TiZrPTe2, two-dimensional (2D) nanosheet | PBEsol | a-axis lattice constant: 3.687 Å | avg. NN distance r_NN: 2.638 Å | vertical distance between the top and bottom atoms: 6.454 Å
CdZnTe2 (P3m1), at 6 GPa | PBEsol | a-axis lattice constant: 4.253 Å | c-axis lattice parameter: 7.124 Å | crystal density: 6.444 g/cm3 | avg. NN distance r_NN: 2.591 Å | Te-site bond length averaged over the 4 nearest neighbours: 2.631 Å
In6AlAs7 (I-4m2), -3% uniaxial strain along [110] | PBEsol | a-axis lattice constant: 4.226 Å | c-axis lattice parameter: 42.55 Å | crystal density: 5.425 g/cm3 | avg. NN distance r_NN: 2.593 Å | shortest As nearest-neighbour distance: 2.491 Å | maximum first-shell bond length around arsenic: 2.630 Å
Pb2Ir2O5 (P4/mmm) | PBEsol | a-axis lattice constant: 5.547 Å | c-axis lattice parameter: 4.013 Å | crystal density: 11.82 g/cm3 | avg. NN distance r_NN: 2.144 Å